Compound & Symmetry & Case & Theory & Remark & Result \\
\hline
hexagonal Al$_{5}$C$_{3}$N & No. 186 & V$_{Al}$ defect, site 2b at 1/3 2/3 0.89 & r2SCAN with HSE06 band edges & further charges may be stable & triple acceptor level (2−/3−) above E$_{v}$ 1.29 eV; triple acceptor level (2−/3−) below E$_{c}$ 0.34 eV \\
AgScS2 & P-3m1 & S vacancy & r2SCAN with HSE06 band edges & further charges may be stable & transition level (2+/0) above E$_{v}$ 0.89 eV; transition level (2+/0) below E$_{c}$ 1.04 eV \\
tetragonal ZrSiO$_{4}$ (zirconium silicate) & No. 141 & (N$_{O}$–F$_{O}$) defect complex & PBE0 & - & double donor level (2+/1+) above E$_{v}$ 1.51 eV; donor level (1+/0) above E$_{v}$ 2.48 eV \\
alpha-magnesium arsenide & - & V$_{Mg}$ defect & r2SCAN with HSE06 band edges & - & double acceptor level (1−/2−) above E$_{v}$ 0.93 eV; double acceptor level (1−/2−) below E$_{c}$ 1.12 eV \\